{"formula": "the transition state of the gas-phase oxidative addition RhCl3 + Cl2 → RhCl5", "case": "singlet path", "xc": "ωB97X-D3(BJ)", "remark": "spin-contaminated", "length of the breaking Cl–Cl bond [Å]": 2.76, "Mayer bond order of the scissile Cl–Cl bond": 0.21, "Rh-Cl distance of the shorter forming bond [Å]": 2.21, "Mayer bond index of the shorter forming Rh–Cl bond": 0.94, "longer incipient Rh-Cl bond distance [Å]": 4.01, "Rh–Cl Mayer BO, longer forming bond": 0.03}